Computed values

- gas-phase ligand exchange Si(CH3)3(N(CH3)2) + SiH3N(CH3)2 → Si(CH3)2(N(CH3)2)2 + SiH3CH3: PW6B95-D3(BJ)//ωB97X-D3(BJ) (remark: not checked against measurements) H(products) − H(reactants) at 298 K -20.1 kJ mol⁻¹
- the gas-phase reaction AlBrI2 → AlBrI + I: r²SCAN+rVV10//PBE0-D3(BJ) (remark: not checked against measurements) 298 K enthalpy of reaction 313.7 kJ mol⁻¹